hydroxylated α-Al2O3(0001), with 15.3 bridging OH per nm², reaction O-AlMe2* + H2O → O-AlMe(OH)* + CH4 (co-reactant's ligand exchange; following O-H* + AlMe3 → O-AlMe2* + CH4; the grafted Al is bonded to one O and one OH of the surface), 1.37 nm² cell / r2SCAN+rVV10 / Bader charge of the reacting Al atom at the transition state: 2.53 e / Bader charge of the reacting C atom at the transition state: -0.53 e / Bader charge of the reacting O atom at the transition state: -1.33 e / Bader charge of the reacting H atom at the transition state: 0.50 e